* reaction Co(CH2CHCH2)(CO)3* → Co(CO)3* + CH2CHCH2* on Si-terminated CoSi2(111) precovered with 5.4 CH3 per nm², surface cell area 1.49 nm²: harmonic transition-state theory on r2SCAN+rVV10//rev-vdW-DF2 (remark: the same calculation in rev-vdW-DF2 missed its lab check on clean surfaces' barriers; the barrier may be far too high, as the path may not begin at the reactant's lowest pose; the surface itself rearranges; a lower path may have been missed; may be too fast, as any rise to the separated fragments isn't counted) log10 γ (reaction probability per gas-phase collision with the surface, no blocking by the layer, 300 °C) -6.7